- orthorhombic N3Nb2RuW in Imm2: PET-MAD-S 1.6 (machine-learned potential) lowest optical phonon frequency at Γ (imaginary shown as negative) -71.66 cm⁻¹